Calculated properties

compound  system  theory  remark  lg(r_net / s⁻¹) per site, competing pathways excluded, T = 150 °C  lg(r_net / s⁻¹) per site, competing pathways excluded, T = 250 °C  lg(r_net / s⁻¹) per site, competing pathways excluded, T = 350 °C
clean (100)-oriented TiN surface  reaction [C5H7O2]* + Mo(C6H6)2 → [C5H7O2]Mo(C6H6)* + C6H6 at a full inhibitor layer of acetylacetone (enol) (bound by Hacac → C5H7O2* + ½ H2; 3.4 per nm²), less one molecule per cell,, lateral cell area 1.78 nm², under 10 Pa of gas  transition-state theory on optB88-vdW//r²SCAN+rVV10  not checked against measurements; a structure isn't fully relaxed; its electronic state is in doubt; the top may be a constrained point on the way into the layer; with estimated vibrations  -7.0  -5.7  -4.7